Within DFT-r2SCAN, Li5HF4 (#166) ((0001)-plane biaxial strain: +3%) is found to have a static dielectric constant of 10.9. Within DFT-HSE06, La2RhAuC (#123) (remark: without LO-TO splitting) is found to have a highest zone-center phonon frequency of 696 cm⁻¹. Ti5Mo3 (#229) was studied in DFT-r2SCAN, where its volume equals 16.0 Å³ per atom. Cs3RbSe2 (P-4m2) was studied in DFT-r2SCAN, where its volume equals 48.6 Å³ per atom. Within rMS-RPBEl, AuBe5-type ZrNi5 (F-43m) (remark: doubtful: the cells may be in different spin or electronic states, so their differences needn't come from the stated change) is found to have a density of states within about 0.2 eV of the Fermi level of 0.771 states/eV per atom. Within TASK, Cs2SnCl3I (#107) is found to have a mean electron effective mass of 0.30 electron masses. NaScPb2O6 (R3) was studied in MACE-MPA-0 (machine-learned potential), where its lowest optical phonon at the zone centre (negative if imaginary) equals 107.2 cm⁻¹. ordered Cs0.5K0.25Rb0.25CaSb (#107) was studied in DFT-r2SCAN, where its mean electronic relative permittivity equals 5.504 and its long-wavelength refractive index (mean over directions) equals 2.346. Within PET-OMat-S+D3(BJ) (machine-learned potential), NaLi3ZrSe4 (#215) is found to have a volume of 26.2 Å³ per atom. SrIrRh (#74) was studied in MACE-MPA-0 (machine-learned potential), where its formation energy equals -0.28 eV per atom. BaBi2O6 (#162) was studied in DFT-r2SCAN, where its mean lattice thermal conductivity at 300 K equals 4.028 W/(m K), its lattice thermal conductivity across the c axis at 300 K equals 4.706 W/(m K), its lattice thermal conductivity along the c axis at 300 K equals 2.672 W/(m K) and its mean lattice thermal conductivity at 300 K with a single isotope of each element equals 4.034 W/(m K). Within SevenNet-l3i5 (machine-learned potential), FeNi2ZnN (P4/mmm) is found to have a volume of 10.5 Å³ per atom. Pd3Ni3GeSi2 (#174) was studied in DFT (LDA), where its density of states within about 0.2 eV of the Fermi level equals 0.268 states/eV per atom. Within DFT-PBEsol, Mg2C (#225) ((001)-plane biaxial strain: +1.5%) is found to have a volume of 13.7 Å³ per atom. NaLi2Sb (#225) was studied in DFT-PBEsol, where its volume equals 19.4 Å³ per atom. MgSc2C2 (#164) was studied in DFT-PBEsol, where its formation energy equals -0.17 eV per atom.